Computed values

EAM (force field) run on AgCu8 (P-31m), +1% uniaxial strain along [1-100] finished: volume = 13 Å3/atom
rMS-RPBEl run on PtPd2Au (P4/mmm) finished: volume = 15 Å3/atom
DFT-r2SCAN run on BaCu2Si (Pmmn) finished: volume = 21 Å3/atom
DFT-r2SCAN run on SrNi2Sb2 (I4/mmm) finished: volume = 21 Å3/atom
DFT-r2SCAN run on MgTiO3 (R-3), R-3 order with 62% unlike pairs finished: volume = 10 Å3/atom
BEEF-vdW run on V2Pt3 (Immm), at 6 GPa finished: volume = 14 Å3/atom
DFT-r2SCAN run on ScRhCoSi2 (C2), +1% uniaxial strain along [100] finished: volume = 15 Å3/atom
DFT-PBEsol run on Rb2TlAuH6 (Fm-3m) finished: volume = 15 Å3/atom